Calculated properties

Crystal	Space group	System	Method	Remark	Result
α-Ga4GeO8	-	neutral missing O atom (next to 2 Ga and 1 Ge), 26 atoms per supercell, pure elements as reference	DFT (PBEsol)	doubtful: it includes the strain energy of another functional's geometry	formation energy 4.5 eV
La8Te	P-62m	-	PW91	-	density of states within about 0.4 eV of the Fermi level 1.426 states/eV per atom
Fe2CoPt2Ni3	C2/m	-	RPBE	-	net magnetic moment 1.3 μB per atom
NbTaMgO6	P-421m, no. 113	neutral antisite Ta on the Mg sublattice, 36 atoms per supercell, pure elements as reference	DFT (r2SCAN)	doubtful: the cell isn't fully relaxed	formation energy 2.0 eV
W2Zr	I41/amd, no. 141	neutral missing Zr atom, -2.4% biaxial strain in the (001) plane, 24-atom supercell	DFT (PBEsol)	-	density of states within about 0.4 eV of the Fermi level 0.745 states/eV per atom
SrK4Se2F2	P4/mmm, no. 123	-	PBE+D3(BJ)	-	lattice constant a 4.704 Å
WAsBr	P63mc, no. 186	nanosheet, 1 monolayer	r2SCAN+D3(BJ)	doubtful	ionization potential 6.1 eV
MoW2Si6	Fmmm, no. 69	neutral antisite Mo on the Si sublattice (next to 3 Mo, 5 Si and 2 W), cell size N_atoms = 27	DFT (PBE)	doubtful	density of states within about 0.4 eV of the Fermi level 0.332 states/eV per atom
tetragonal SiS2	I-42d	(110) surface, 9.5 Å film	PBE+D3	-	ionization potential 6.7 eV
Zr	-	(10-10) film, about 11 Å thick, with Ti for the outermost Zr	DFT (PBE)	-	work function 3.3 eV
Cd4SnSiO8	P2/m	-	DFT (PBEsol)	-	formation energy -1.6 eV per atom
ordered Sn0.5Si0.5HfO4	Imm2, no. 44	neutral missing O atom (site 4 of 4), 24 atoms per supercell, pure elements as reference	DFT (PBE)	doubtful: it includes the strain energy of another functional's geometry	formation energy 3.9 eV